According to DFT-HSE06, a copper interstitial adjacent to a zinc substitutional in silicon (charge +1, spin 1, about C3v symmetry, nucleus: Si with 1 Zn at 2.27 Å and 3 Si at 2.33 Å, 4.11 Å from the atom with the most spin) (remark: the ground state is unsure; probably depends on the cell's size; the isotropic part lacks core polarization) has an isotropic part of the ²⁹Si hyperfine tensor of 6.37 MHz and an anisotropic part b of the silicon-29 hyperfine interaction (where A∥ = a + 2b) of 0.92 MHz.